Task: estimate the r2SCAN+rVV10 result for Pb4Te3Se (Pm-3m).
Answer: average volume per atom 33.0 Å³/atom

Q: What does DFT-r2SCAN give for LiNbTeS (R3m)?
A: The crystallographic density Dx is 5.59 g/cm3, the decomposition energy (negative if stable) is 70 meV/atom and the cohesive energy Ec is 4.39 eV atom⁻¹.

Task: estimate the DFT-r2SCAN result for InFeZnO4 (R3m).
Answer: maximum local magnetic moment 3.67 Bohr magnetons, saturation magnetisation μ_0M_s 0.00 T and ferromagnetic stabilization energy relative to the lowest competing magnetic order -281 meV per magnetic atom

Q: What does DFT-r2SCAN give for Au2Zn7S8 (F-43m)?
A: The crystallographic density Dx is 5.35 g/cm3 and the cohesive energy Ec is 3.02 eV atom⁻¹.

Q: What does rev-vdW-DF2 give for CNOF5 (Cm)?
A: The calculated direct gap Eg^dir is 3.42 eV.

Task: estimate the DFT-HSE06 result for SiH2 (C2/m).
Answer: calculated bandgap 3.58 eV

Q: What does DFT-r2SCAN give for PaTlO4 (R-3m)?
A: The average volume per atom is 13.3 Å³/atom.

Task: estimate the DFT-r2SCAN result for LiSbO2 (C2/c).
Answer: electronic part of the relative permittivity (εel) 4.80, lowest Γ-point optical vibrational wavenumber 69 1/cm, frequency of the highest optical mode at the Γ point (LO–TO splitting included) 699 1/cm, lowest polar phonon frequency 69 1/cm and static birefringence 4.86

Task: estimate the DFT-r2SCAN result for Ti3N2H (Immm).
Answer: calculated bandgap 0.00 eV

Q: What does r2SCAN+U give for CrLi3F6 (Fm-3m)?
A: The maximum local magnetic moment is 2.37 Bohr magnetons, the saturation magnetisation μ_0M_s is 0.00 T and the ferromagnetic stabilization energy relative to the lowest competing magnetic order is -1 meV per magnetic atom.

Task: estimate the r2SCAN+rVV10 result for Cu3NbO4 (Cmmm).
Answer: average volume per atom 13.8 Å³/atom

Q: What does r2SCAN+rVV10, averaged at 300 K give for Nb2O3Br3 (C2)?
A: The avg. mh* is 9.07 m_0.